Relaxed structures from a DFT study of an O vacancy in amorphous In-Zn oxide (In:Zn = 1:2)

They can include metastable forms and reference structures, such as a clean host or a free molecule. Learned potentials proposed many of the starting structures, and made any amorphous part.

A periodic cell (In24O83Zn48, charge +2), relaxed in r2SCAN:
155
Lattice="12.459 0 0 0 12.459 0 0 0 12.459" pbc="T T T"
Zn 3.564 6.805 0.059
In 5.333 3.557 0.189
Zn 1.844 4.219 0.185
Zn 11.919 1.948 0.283
Zn 1.629 10.837 0.264
O 8.199 12.325 0.276
Zn 8.308 2.103 0.356
O 7.485 4.019 0.466
Zn 2.651 1.529 0.641
O 10.231 2.881 0.79
O 8.298 6.918 0.843
Zn 4.882 9.525 0.759
Zn 8.195 8.998 0.946
Zn 11.573 9.426 1.034
In 10.13 11.975 0.952
In 9.4 4.991 1.067
O 12.297 11.202 1.102
O 5.308 11.383 1.208
O 2.96 9.899 1.374
O 11.377 5.764 1.475
In 6.212 6.687 1.526
Zn 6.713 0.297 1.593
O 0.842 1.39 1.559
O 0.447 8.088 1.648
O 9.713 9.978 1.628
O 6.408 8.769 1.784
O 3.899 6.927 1.98
O 1.875 4.362 2.185
Zn 2.372 8.228 2.192
O 5.146 3.736 2.347
O 8.047 1.962 2.416
O 3.397 1.142 2.519
In 3.727 11.504 2.627
O 10.605 0.467 2.728
Zn 0.032 4.818 2.747
Zn 3.681 5.055 2.747
In 10.199 2.543 2.884
Zn 7.121 3.882 2.869
Zn 11.584 7.341 2.869
In 0.135 12.179 2.95
O 9.114 4.495 3.107
In 1.611 2.469 3.259
O 6.835 5.952 3.368
O 6.149 0.406 3.536
Zn 6.42 9.303 3.629
Zn 9.805 9.689 3.577
O 12.042 3.218 3.722
Zn 8.675 6.374 3.829
O 1.965 11.253 3.828
In 4.793 2.146 3.854
O 10.046 7.712 3.917
O 11.676 10.382 3.937
O 4.77 10.428 4.112
O 0.054 6.186 4.207
O 2.193 8.243 4.161
In 7.898 1.237 4.414
O 8.031 10.071 4.354
O 0.756 0.985 4.604
O 3.044 3.046 4.644
O 3.813 5.71 4.604
Zn 1.954 6.357 4.623
Zn 0.987 9.674 4.575
O 6.65 3.096 4.806
Zn 5.66 6.243 4.891
Zn 3.858 8.851 4.876
O 9.69 2.241 5.002
O 5.696 8.174 5.098
Zn 2.406 0.113 5.25
In 5.844 11.696 5.416
Zn 8.705 3.841 5.519
O 4.343 0.76 5.556
In 11.798 2.121 5.746
O 9.027 5.745 5.725
In 11.11 5.998 5.739
Zn 11.499 11.034 5.698
Zn 3.294 4.414 5.998
Zn 8.432 9.279 5.994
O 7.571 0.198 6.183
O 1.792 5.727 6.527
O 0.558 9.592 6.513
Zn 6.086 3.927 6.644
O 11.402 4.081 6.637
O 11.482 0.14 6.747
O 9.998 10.168 6.661
O 6.098 5.939 6.837
O 3.451 8.668 6.862
In 1.511 7.76 7.18
In 5.609 8.286 7.206
O 5.447 10.615 7.205
O 2.526 12.186 7.175
O 0.858 2.263 7.337
O 7.882 3.525 7.324
O 11.743 7.228 7.301
O 4.341 3.489 7.376
Zn 0.827 4.247 7.375
O 7.794 8.199 7.381
In 3.995 1.377 7.542
Zn 3.418 10.509 7.542
Zn 7.613 1.594 7.626
Zn 11.351 9.143 7.648
Zn 0.719 0.257 7.692
In 8.035 6.074 7.683
In 9.79 11.795 8.007
Zn 10.071 3.408 8.088
O 9.399 1.328 8.375
O 5.945 1.06 8.556
O 9.599 5.202 8.667
Zn 6.328 11.58 8.67
Zn 11.003 6.498 8.991
O 1.751 4.3 9.131
O 11.25 10.64 9.127
O 1.42 7.844 9.211
Zn 8.028 9.065 9.209
O 8.153 11.045 9.177
O 5.883 8.573 9.251
O 3.181 1.807 9.431
In 3.875 3.867 9.534
O 9.855 8.099 9.454
O 3.227 10.653 9.518
O 11.221 2.906 9.608
O 0.832 0.387 9.651
In 0.876 2.482 9.663
O 3.813 5.92 9.779
Zn 1.777 6.089 9.992
O 7.436 6.264 9.984
Zn 1.835 9.454 9.981
Zn 2.712 0.012 10.121
Zn 9.962 1.538 10.281
Zn 4.807 9.805 10.325
Zn 6.342 1.668 10.412
O 5.794 3.605 10.428
O 12.166 6.021 10.442
In 5.488 6.858 10.446
Zn 11.19 9.228 10.443
Zn 12.095 11.729 10.626
In 7.847 4.324 10.704
O 5.82 11.443 10.651
O 8.245 2.266 10.802
Zn 11.339 4.317 10.925
O 0.568 10.076 11.233
Zn 7.7 11.137 11.239
In 9.028 7.277 11.27
O 7.996 9.191 11.429
O 9.666 5.212 11.459
O 10.941 0.474 11.634
O 0.433 3.254 11.681
O 4.477 8.407 11.683
O 1.879 6.107 12.058
O 10.888 8.235 12.059
O 2.829 12.324 12.071
Zn 4.794 12.364 12.054
O 3.338 3.105 12.165
O 5.314 5.78 12.349
O 5.915 1.482 12.407
In 12.404 6.806 12.393

A periodic cell (In24O83Zn48, charge +2), relaxed in HSE06:
155
Lattice="12.459 0 0 0 12.459 0 0 0 12.459" pbc="T T T"
Zn 3.559 6.785 0.059
In 5.298 3.534 0.206
Zn 1.814 4.195 0.18
Zn 11.908 1.953 0.273
Zn 1.651 10.837 0.262
O 8.204 12.302 0.29
Zn 8.288 2.09 0.37
O 7.457 4.014 0.516
Zn 2.651 1.5 0.657
O 10.217 2.864 0.81
Zn 4.881 9.495 0.78
O 8.31 6.89 0.857
Zn 8.203 8.975 0.959
Zn 11.602 9.432 0.987
In 10.133 11.969 0.961
In 9.413 4.964 1.073
O 12.315 11.207 1.102
O 5.306 11.364 1.222
O 2.966 9.905 1.392
O 11.384 5.739 1.458
In 6.22 6.675 1.522
Zn 6.711 0.277 1.607
O 0.838 1.401 1.558
O 0.443 8.078 1.627
O 9.737 9.969 1.602
O 6.413 8.744 1.801
O 3.878 6.926 1.974
O 1.86 4.344 2.187
Zn 2.355 8.241 2.213
O 5.127 3.719 2.35
O 8.049 1.932 2.428
O 3.382 1.115 2.537
In 3.74 11.491 2.644
O 10.633 0.445 2.726
Zn 3.668 5.054 2.741
Zn 0.025 4.805 2.759
In 10.189 2.506 2.886
Zn 7.11 3.882 2.853
Zn 11.609 7.309 2.855
In 0.174 12.184 2.921
O 9.112 4.472 3.103
In 1.597 2.47 3.256
O 6.832 5.948 3.356
O 6.122 0.42 3.542
Zn 9.826 9.637 3.533
Zn 6.436 9.299 3.647
O 12.025 3.2 3.711
In 4.774 2.147 3.846
Zn 8.683 6.357 3.81
O 1.973 11.276 3.837
O 10.07 7.687 3.894
O 11.683 10.406 3.961
O 4.782 10.429 4.128
O 0.06 6.169 4.215
O 2.174 8.273 4.178
O 8.076 10.028 4.338
In 7.851 1.278 4.426
O 0.735 0.993 4.596
O 3.03 3.033 4.634
O 3.815 5.706 4.597
Zn 1.96 6.381 4.632
Zn 0.992 9.742 4.676
O 6.636 3.099 4.801
Zn 5.667 6.241 4.896
Zn 3.861 8.839 4.881
O 9.686 2.224 4.985
O 5.702 8.168 5.106
Zn 2.405 0.16 5.245
In 5.81 11.719 5.424
Zn 8.754 3.861 5.487
Zn 11.238 11.303 5.513
O 4.344 0.785 5.566
In 11.797 2.165 5.733
O 9.05 5.766 5.707
In 11.117 6.045 5.749
Zn 3.324 4.401 5.984
Zn 8.475 9.302 6.005
O 7.549 0.188 6.146
O 1.822 5.721 6.528
O 11.398 4.115 6.609
O 0.781 9.578 6.603
O 10.041 10.216 6.64
O 11.446 0.209 6.743
Zn 6.153 3.908 6.666
O 6.154 5.9 6.822
O 3.507 8.649 6.876
In 1.598 7.717 7.22
In 5.627 8.351 7.199
O 5.432 10.639 7.208
O 2.531 12.216 7.168
O 0.831 2.288 7.325
O 7.979 3.463 7.299
O 11.774 7.295 7.267
O 4.378 3.479 7.37
Zn 0.817 4.267 7.368
O 7.786 8.228 7.372
Zn 11.53 9.273 7.507
Zn 3.365 10.502 7.533
In 4.027 1.373 7.551
Zn 7.655 1.542 7.62
Zn 0.713 0.283 7.659
In 8.052 6.127 7.661
Zn 10.032 3.492 8.078
In 9.807 11.735 8.085
O 9.369 1.214 8.451
O 5.964 1.056 8.558
O 9.632 5.308 8.601
Zn 6.33 11.575 8.686
Zn 11.021 6.596 8.964
O 1.743 4.287 9.128
O 11.295 10.618 9.12
O 1.47 7.814 9.231
O 5.871 8.551 9.248
Zn 7.995 9.034 9.245
O 8.142 11.001 9.196
O 3.192 1.81 9.411
In 3.871 3.855 9.505
O 9.794 8.091 9.503
O 3.198 10.644 9.509
O 0.812 0.415 9.629
In 0.83 2.495 9.635
O 11.176 2.927 9.565
O 3.821 5.886 9.797
Zn 1.776 6.062 10.019
O 7.412 6.243 10.011
Zn 1.806 9.447 9.99
Zn 2.691 0.019 10.103
Zn 9.941 1.558 10.297
Zn 4.779 9.788 10.312
Zn 6.346 1.678 10.416
O 12.143 6.042 10.436
In 5.473 6.851 10.449
Zn 11.149 9.212 10.422
O 5.757 3.594 10.457
Zn 12.112 11.737 10.632
O 5.804 11.417 10.656
O 8.23 2.304 10.826
In 7.771 4.338 10.794
Zn 11.308 4.342 10.876
O 0.562 10.086 11.247
In 9.018 7.252 11.29
Zn 7.676 11.102 11.261
O 9.629 5.189 11.465
O 7.973 9.159 11.462
O 10.932 0.464 11.64
O 0.396 3.254 11.647
O 4.471 8.395 11.682
O 10.894 8.222 12.047
O 1.863 6.089 12.068
O 2.837 12.321 12.052
Zn 4.804 12.345 12.068
O 3.318 3.087 12.205
O 5.913 1.475 12.416
O 5.322 5.771 12.36
In 12.396 6.796 12.388

A periodic cell (In24O83Zn48, charge +2), relaxed in r2SCAN:
155
Lattice="12.459 0 0 0 12.459 0 0 0 12.459" pbc="T T T"
In 12.287 6.787 0.15
Zn 1.633 4.026 0.173
In 5.229 3.61 0.31
Zn 1.586 10.843 0.307
O 8.01 12.118 0.284
Zn 12.222 1.741 0.37
Zn 7.744 1.784 0.365
O 7.414 3.891 0.627
Zn 2.942 1.551 0.723
Zn 4.681 9.347 0.741
O 8.215 6.955 0.823
Zn 8.151 9.049 0.866
In 9.259 5.153 1.069
Zn 11.485 9.487 1.096
O 5.12 11.213 1.092
O 11.364 5.226 1.225
In 9.963 12.279 1.225
O 12.348 11.221 1.273
O 1.391 2.495 1.414
O 2.815 9.8 1.441
O 9.623 10.126 1.535
In 6.127 6.743 1.562
Zn 6.725 12.01 1.7
O 6.377 8.813 1.765
O 3.898 6.994 1.916
O 0.18 8.025 1.888
O 11.434 1.182 2.017
O 8.754 1.593 2.066
Zn 2.161 8.176 2.301
O 5.017 3.752 2.404
O 3.656 0.993 2.476
In 3.682 11.368 2.689
Zn 7.061 4.009 2.848
Zn 3.728 5.232 2.863
In 10.332 2.744 2.981
O 9.103 4.52 3.007
O 1.759 5.021 3.027
Zn 12.202 5.291 2.953
In 0.103 12.05 3.153
O 6.42 0.208 3.433
In 1.486 2.889 3.434
O 6.823 5.963 3.381
Zn 9.176 10.098 3.415
Zn 6.26 9.124 3.648
Zn 11.575 8.227 3.7
O 9.885 11.956 3.682
In 4.958 2.003 3.845
O 11.984 3.569 3.906
Zn 8.668 6.457 3.894
O 2.013 11.409 3.987
O 9.569 8.174 4.062
O 11.974 10.122 4.127
In 8.268 0.881 4.223
O 4.698 10.292 4.157
O 2.102 8.167 4.279
O 6.942 2.825 4.4
O 0.65 1.147 4.485
O 12.069 6.519 4.467
Zn 1.766 6.223 4.616
O 7.61 10.141 4.58
O 3.055 2.696 4.797
O 3.955 5.598 4.75
Zn 3.853 8.606 4.9
O 9.704 2.279 4.985
Zn 1.278 9.875 4.994
Zn 5.774 6.046 5.115
O 5.699 7.984 5.122
Zn 2.511 0.538 5.163
Zn 10.839 11.267 5.271
In 6.041 11.531 5.39
O 4.646 0.704 5.546
Zn 8.356 3.716 5.504
O 8.909 5.632 5.652
In 11.706 2.057 5.835
Zn 8.683 8.975 5.777
Zn 3.42 4.272 6.003
O 7.778 0.115 6.145
In 10.979 5.88 6.144
O 1.79 5.606 6.497
O 11.46 0.039 6.642
O 10.055 10.08 6.606
O 11.448 3.952 6.758
O 3.533 8.531 6.906
O 1.065 9.687 6.912
O 2.576 12.259 7.031
O 6.102 5.877 7.095
In 5.653 8.384 7.196
O 5.383 10.585 7.2
O 11.891 7.414 7.324
In 1.651 7.602 7.293
O 7.816 8.229 7.313
O 0.818 2.145 7.374
Zn 0.918 4.128 7.359
In 4.104 1.297 7.525
Zn 7.711 1.501 7.502
O 4.233 3.435 7.536
O 7.929 3.494 7.463
Zn 11.669 9.412 7.505
Zn 3.195 10.44 7.454
Zn 0.731 0.078 7.58
In 8.078 6.172 7.69
Zn 6.034 4.059 7.903
In 9.722 11.683 7.955
Zn 9.935 3.537 8.085
O 9.927 5.533 8.221
O 9.391 1.171 8.446
O 6.047 1.008 8.455
Zn 6.27 11.522 8.644
Zn 11.19 6.77 9.054
O 11.205 10.614 9.141
O 1.583 4.18 9.235
Zn 8.015 9.038 9.155
O 8.092 10.985 9.172
O 1.509 7.707 9.332
O 5.882 8.504 9.265
O 3.375 1.585 9.478
In 0.528 2.378 9.547
O 9.787 8.101 9.525
O 3.094 10.577 9.478
O 0.741 0.31 9.581
O 10.936 2.982 9.622
In 3.627 3.667 9.777
O 5.854 3.665 9.934
O 7.437 6.154 9.954
Zn 1.69 9.403 10.019
O 3.688 5.748 10.084
Zn 2.617 12.397 10.124
Zn 1.656 5.969 10.169
Zn 9.843 1.469 10.321
Zn 6.224 1.678 10.256
Zn 4.692 9.727 10.261
In 5.437 6.769 10.368
Zn 11.076 9.255 10.513
O 12.081 6.065 10.591
O 5.707 11.379 10.602
Zn 11.97 11.745 10.647
In 7.704 4.231 10.84
O 8.134 2.187 10.91
Zn 11.277 4.349 10.945
In 8.949 7.244 11.236
Zn 7.599 11.04 11.161
O 0.469 10.101 11.296
O 7.878 9.109 11.396
O 9.523 5.113 11.456
O 0.23 3.084 11.572
O 4.368 8.291 11.621
O 10.853 0.48 11.726
O 3.349 3.225 11.986
Zn 4.748 12.337 12.006
O 10.8 8.229 12.141
O 2.743 12.363 12.11
O 5.76 1.588 12.215
O 5.389 5.729 12.345
O 1.736 5.936 12.299
Zn 3.501 6.642 12.437

A periodic cell (In24O83Zn48, charge +2), relaxed in HSE06:
155
Lattice="12.459 0 0 0 12.459 0 0 0 12.459" pbc="T T T"
Zn 1.622 4.01 0.152
In 12.28 6.79 0.153
In 5.221 3.607 0.318
Zn 1.606 10.848 0.312
O 8.007 12.121 0.283
Zn 12.216 1.723 0.373
Zn 7.736 1.79 0.354
O 7.403 3.898 0.629
Zn 2.946 1.547 0.73
O 8.217 6.948 0.823
Zn 4.683 9.325 0.753
Zn 8.162 9.036 0.872
In 9.255 5.158 1.072
Zn 11.495 9.505 1.089
O 5.123 11.195 1.097
O 11.349 5.251 1.224
In 9.945 12.289 1.226
O 12.379 11.229 1.284
O 1.386 2.479 1.413
O 2.826 9.798 1.452
O 9.624 10.145 1.534
In 6.128 6.735 1.552
Zn 6.715 12.014 1.697
O 6.382 8.791 1.775
O 3.903 6.975 1.899
O 0.176 8.031 1.881
O 11.414 1.171 2.02
O 8.75 1.591 2.059
Zn 2.156 8.176 2.299
O 5.007 3.74 2.398
O 3.682 0.973 2.468
In 3.688 11.36 2.691
Zn 7.056 4.01 2.843
Zn 3.721 5.226 2.868
In 10.319 2.727 2.984
O 9.108 4.508 2.989
O 1.749 5.008 3.04
Zn 12.193 5.284 2.955
In 0.105 12.052 3.152
O 6.423 0.215 3.43
In 1.465 2.885 3.425
O 6.821 5.966 3.366
Zn 9.184 10.108 3.418
Zn 11.568 8.232 3.698
Zn 6.256 9.127 3.656
O 9.869 11.964 3.691
In 4.96 1.992 3.834
O 11.971 3.555 3.881
Zn 8.664 6.457 3.893
O 2.015 11.425 3.98
O 9.564 8.182 4.062
O 11.965 10.143 4.132
In 8.259 0.884 4.218
O 4.698 10.298 4.161
O 2.106 8.165 4.275
O 6.934 2.826 4.388
O 0.63 1.15 4.481
O 12.055 6.519 4.466
Zn 1.76 6.219 4.619
O 7.605 10.145 4.577
O 3.043 2.682 4.765
O 3.956 5.585 4.751
Zn 3.852 8.61 4.91
O 9.706 2.271 4.978
Zn 1.274 9.879 4.975
Zn 5.766 6.052 5.115
O 5.696 7.986 5.137
Zn 2.515 0.552 5.158
Zn 10.829 11.298 5.283
In 6.04 11.544 5.38
O 4.651 0.715 5.541
Zn 8.354 3.711 5.497
O 8.92 5.633 5.644
In 11.698 2.063 5.835
Zn 8.68 9.001 5.783
Zn 3.428 4.247 5.987
O 7.76 0.125 6.114
In 10.976 5.892 6.139
O 1.795 5.618 6.504
O 10.065 10.089 6.615
O 11.468 0.054 6.651
O 11.443 3.968 6.742
O 3.538 8.545 6.91
O 1.08 9.671 6.896
O 2.586 12.29 7.037
O 6.128 5.833 7.079
In 5.654 8.437 7.187
O 5.396 10.607 7.195
O 11.903 7.404 7.323
In 1.666 7.604 7.297
O 7.805 8.23 7.309
O 0.781 2.171 7.387
Zn 0.91 4.148 7.369
In 4.147 1.286 7.526
Zn 7.755 1.473 7.503
O 4.236 3.415 7.527
O 7.953 3.466 7.451
Zn 11.687 9.402 7.486
Zn 3.176 10.454 7.465
Zn 0.742 0.124 7.586
In 8.067 6.184 7.669
Zn 6.047 4.036 7.9
In 9.76 11.645 8.001
Zn 9.928 3.578 8.076
O 9.909 5.563 8.197
O 6.08 1.006 8.448
O 9.402 1.106 8.478
Zn 6.298 11.528 8.648
Zn 11.18 6.771 9.049
O 1.585 4.16 9.249
O 5.864 8.482 9.249
Zn 8.006 9.016 9.164
O 11.242 10.597 9.151
O 8.106 10.956 9.176
O 1.528 7.701 9.325
O 3.483 1.567 9.494
In 0.469 2.405 9.548
O 9.784 8.096 9.545
O 3.084 10.578 9.483
O 0.75 0.356 9.596
O 10.902 3.007 9.62
In 3.627 3.654 9.774
O 5.853 3.678 9.927
O 7.426 6.158 9.965
Zn 1.687 9.397 10.025
O 3.694 5.728 10.103
Zn 2.626 12.42 10.122
Zn 6.203 1.699 10.25
Zn 1.653 5.966 10.175
Zn 9.824 1.483 10.335
Zn 4.689 9.717 10.253
In 5.43 6.762 10.363
Zn 11.074 9.248 10.525
O 12.072 6.074 10.594
O 5.71 11.361 10.598
Zn 11.997 11.749 10.65
O 8.123 2.219 10.911
In 7.677 4.248 10.864
Zn 11.255 4.365 10.959
In 8.945 7.24 11.243
Zn 7.595 11.021 11.166
O 0.478 10.102 11.306
O 7.88 9.093 11.407
O 9.498 5.121 11.467
O 0.195 3.084 11.576
O 4.377 8.281 11.618
O 10.852 0.472 11.728
O 3.352 3.23 11.989
Zn 4.765 12.322 12.01
O 10.8 8.227 12.15
O 2.759 12.364 12.106
O 5.752 1.594 12.218
O 5.405 5.718 12.343
O 1.722 5.936 12.302
Zn 3.505 6.62 12.424

A periodic cell (In24O83Zn48, charge +2), relaxed in r2SCAN:
155
Lattice="12.459 0 0 0 12.459 0 0 0 12.459" pbc="T T T"
Zn 2.71 1.684 0.079
In 12.282 6.813 0.129
O 8.045 12.379 0.083
Zn 8.151 2.031 0.169
In 5.298 3.63 0.173
Zn 11.797 1.934 0.32
Zn 1.623 4.097 0.282
Zn 1.717 10.814 0.348
O 9.939 2.801 0.697
Zn 4.858 9.43 0.708
O 8.27 6.845 0.77
Zn 8.231 8.992 0.825
O 7.311 3.718 0.887
In 9.194 4.841 0.926
Zn 11.591 9.523 0.959
O 5.332 11.281 1.104
In 9.897 12.234 1.057
O 11.231 5.39 1.191
O 0.04 11.17 1.254
O 1.574 2.416 1.425
O 9.677 10.152 1.449
In 6.165 6.801 1.487
O 3.01 9.865 1.46
Zn 6.629 0.32 1.563
O 0.271 8.072 1.823
O 6.494 8.839 1.786
O 3.916 7.021 1.909
O 11.371 0.99 1.992
Zn 2.251 8.233 2.226
O 4.917 3.799 2.391
O 8.422 0.975 2.5
In 3.956 11.417 2.708
In 10.129 2.516 2.832
Zn 6.925 4.099 2.82
Zn 3.657 5.278 2.843
Zn 11.995 5.17 2.897
O 1.663 5.025 2.954
O 5.392 0.594 3.108
O 9.001 4.379 3.092
In 0.103 12.016 3.119
O 6.9 6.047 3.266
Zn 9.418 10.048 3.347
In 1.384 2.914 3.397
Zn 11.705 8.22 3.605
O 11.83 3.424 3.747
Zn 6.378 9.309 3.657
Zn 8.744 6.483 3.774
O 2.198 11.551 3.864
O 10.339 11.732 3.889
O 9.633 8.208 4.046
In 4.93 2.369 4.086
O 12.298 10.001 4.127
O 2.184 8.108 4.205
O 4.803 10.334 4.237
O 11.983 6.465 4.379
In 8.613 0.277 4.468
O 0.691 1.129 4.485
Zn 1.542 6.24 4.501
O 7.79 10.482 4.469
O 2.989 2.909 4.736
O 4.034 5.801 4.722
Zn 3.969 7.926 4.848
O 6.553 3.556 4.942
Zn 1.633 9.879 4.895
O 9.646 2.129 4.975
Zn 5.98 6.012 4.991
O 5.899 8.022 5.039
Zn 8.563 3.779 5.103
Zn 2.474 0.539 5.237
Zn 11.309 10.999 5.439
In 5.791 11.688 5.455
O 4.5 0.904 5.642
O 8.934 5.663 5.587
Zn 8.722 9.109 5.716
In 11.691 2.004 5.782
Zn 3.384 4.468 5.983
O 7.442 0.331 6.128
In 10.976 5.913 6.129
O 1.747 5.604 6.385
O 11.452 3.937 6.629
O 10.154 10.034 6.659
O 11.537 12.455 6.686
O 3.61 8.409 6.835
O 1.193 9.651 6.83
Zn 6.129 3.987 6.988
O 6.164 5.955 6.959
In 5.713 8.421 7.121
O 2.592 12.241 7.091
O 7.866 8.327 7.24
O 5.347 10.619 7.229
O 0.825 2.152 7.347
Zn 0.899 4.114 7.312
O 11.956 7.383 7.303
In 1.725 7.561 7.283
Zn 3.192 10.361 7.413
O 4.3 3.525 7.466
Zn 11.805 9.344 7.549
Zn 0.763 0.122 7.637
In 4.038 1.381 7.628
In 8.113 6.259 7.607
Zn 7.674 1.558 7.657
O 7.897 3.59 7.884
Zn 10.059 3.543 8.029
In 9.868 11.632 8.031
O 9.965 5.542 8.137
O 9.445 1.154 8.301
O 5.973 1.042 8.556
Zn 6.307 11.548 8.639
Zn 11.222 6.744 9.047
O 8.146 11.003 9.136
O 1.62 4.247 9.153
O 5.923 8.528 9.207
Zn 8.011 9.039 9.162
O 11.342 10.544 9.152
O 1.423 7.701 9.304
O 3.112 10.529 9.436
O 3.17 1.718 9.5
O 9.765 8.04 9.493
O 0.756 0.318 9.614
In 0.672 2.411 9.585
O 11.027 2.942 9.577
In 3.721 3.822 9.692
O 7.418 6.209 9.764
O 3.686 5.891 9.962
Zn 1.726 9.355 10.043
Zn 2.642 12.341 10.01
In 7.779 4.141 10.058
Zn 9.879 1.441 10.22
Zn 1.633 5.972 10.179
Zn 4.727 9.716 10.21
In 5.471 6.798 10.344
Zn 6.178 1.63 10.413
O 5.749 3.617 10.397
Zn 11.005 9.226 10.481
O 12.047 6.012 10.602
O 5.747 11.351 10.57
O 8.119 2.175 10.67
Zn 12.096 11.68 10.728
Zn 11.207 4.295 10.978
O 9.368 5.011 11.249
In 8.932 7.136 11.203
Zn 7.644 11.072 11.167
O 7.932 9.118 11.364
O 0.577 10.062 11.354
O 10.843 0.4 11.601
O 0.283 3.112 11.612
O 4.433 8.347 11.624
O 3.319 3.402 11.895
Zn 4.775 12.244 11.983
O 2.802 12.34 12.018
O 10.8 8.252 12.098
O 5.381 5.8 12.314
O 1.751 5.989 12.277
O 5.679 1.497 12.361
Zn 3.524 6.697 12.427

A periodic cell (In24O83Zn48, charge +2), relaxed in HSE06:
155
Lattice="12.459 0 0 0 12.459 0 0 0 12.459" pbc="T T T"
Zn 2.748 1.686 0.125
Zn 8.122 2.042 0.138
In 12.271 6.808 0.136
O 8.038 12.396 0.07
In 5.299 3.642 0.165
Zn 1.612 4.08 0.244
Zn 11.769 1.916 0.314
Zn 1.749 10.837 0.36
O 9.916 2.789 0.704
Zn 4.865 9.413 0.733
O 8.273 6.829 0.768
Zn 8.249 8.978 0.838
O 7.301 3.724 0.881
In 9.187 4.827 0.923
Zn 11.626 9.544 0.942
In 9.865 12.241 1.046
O 5.362 11.26 1.119
O 11.214 5.394 1.188
O 0.086 11.177 1.281
O 1.567 2.421 1.425
O 9.69 10.17 1.445
In 6.171 6.796 1.484
O 3.029 9.876 1.482
Zn 6.61 0.335 1.572
O 0.273 8.069 1.816
O 6.508 8.816 1.8
O 3.917 7.024 1.899
O 11.335 0.965 1.987
Zn 2.255 8.244 2.233
O 4.912 3.835 2.375
O 8.391 0.939 2.522
In 3.959 11.444 2.705
In 10.119 2.499 2.827
Zn 6.916 4.107 2.813
Zn 3.64 5.291 2.841
O 5.22 0.715 2.946
Zn 11.986 5.156 2.894
O 1.654 5.014 2.982
O 8.998 4.358 3.078
In 0.093 12.016 3.128
O 6.913 6.057 3.257
Zn 9.442 10.058 3.344
In 1.371 2.907 3.389
Zn 11.712 8.217 3.6
O 11.822 3.403 3.716
Zn 6.382 9.33 3.668
Zn 8.754 6.491 3.771
O 2.204 11.555 3.866
O 10.356 11.738 3.914
O 9.646 8.214 4.039
In 4.905 2.397 4.062
O 12.297 10.004 4.136
O 2.177 8.095 4.211
O 4.869 10.43 4.227
O 11.961 6.454 4.379
In 8.635 0.265 4.477
O 0.676 1.129 4.478
Zn 1.507 6.234 4.513
O 7.824 10.472 4.474
O 2.969 2.886 4.731
O 4.049 5.777 4.724
O 6.548 3.541 4.917
Zn 3.94 7.849 4.89
Zn 1.631 9.875 4.886
O 9.656 2.122 4.966
Zn 5.992 6.03 4.979
O 5.865 8.041 5.044
Zn 8.563 3.78 5.072
Zn 2.489 0.55 5.218
Zn 11.319 11.005 5.458
In 5.802 11.692 5.524
O 4.541 0.918 5.624
O 8.944 5.664 5.577
Zn 8.738 9.118 5.721
In 11.689 1.996 5.783
Zn 3.377 4.455 5.978
O 7.459 0.326 6.115
In 10.97 5.916 6.128
O 1.754 5.611 6.397
O 11.444 3.943 6.611
O 11.554 -0.001 6.7
O 10.176 10.025 6.677
O 1.207 9.638 6.833
O 6.186 5.944 6.939
O 3.61 8.396 6.852
Zn 6.141 3.984 6.968
In 5.708 8.431 7.119
O 2.614 12.266 7.076
O 7.856 8.324 7.232
Zn 0.885 4.128 7.321
O 11.966 7.364 7.308
In 1.731 7.559 7.301
O 5.348 10.612 7.257
O 0.792 2.171 7.358
Zn 3.175 10.367 7.436
O 4.311 3.52 7.454
Zn 0.789 0.155 7.64
In 4.074 1.385 7.608
In 8.107 6.27 7.597
Zn 11.823 9.327 7.556
Zn 7.707 1.539 7.664
O 7.907 3.575 7.885
Zn 10.051 3.571 8.016
O 9.95 5.56 8.116
In 9.887 11.598 8.052
O 9.457 1.097 8.318
O 5.995 1.029 8.537
Zn 6.322 11.543 8.668
Zn 11.207 6.737 9.049
O 8.158 10.975 9.14
O 1.614 4.227 9.166
O 5.907 8.502 9.199
Zn 7.993 9.018 9.168
O 11.354 10.527 9.172
O 1.437 7.7 9.309
O 3.098 10.531 9.448
O 3.253 1.705 9.483
O 9.749 8.021 9.511
O 0.775 0.352 9.624
In 0.619 2.426 9.584
O 10.999 2.96 9.569
In 3.715 3.807 9.689
O 7.406 6.21 9.758
In 7.767 4.152 10.045
O 3.691 5.867 9.968
Zn 2.66 12.364 10.025
Zn 1.711 9.357 10.061
Zn 9.864 1.445 10.219
Zn 1.63 5.968 10.186
Zn 4.716 9.701 10.208
In 5.461 6.786 10.344
Zn 6.16 1.661 10.385
O 5.745 3.643 10.387
Zn 10.964 9.223 10.492
O 8.11 2.198 10.646
O 12.038 6.016 10.608
O 5.745 11.325 10.576
Zn 12.117 11.69 10.723
Zn 11.188 4.306 10.981
O 9.344 5.011 11.249
In 8.918 7.125 11.211
Zn 7.638 11.056 11.175
O 7.949 9.107 11.379
O 0.59 10.084 11.38
O 10.834 0.389 11.596
O 0.252 3.103 11.607
O 4.439 8.34 11.628
O 3.326 3.399 11.895
Zn 4.814 12.235 12.006
O 2.839 12.352 12.028
O 10.807 8.253 12.109
O 5.681 1.516 12.326
O 5.392 5.807 12.315
O 1.738 5.99 12.281
Zn 3.524 6.69 12.425
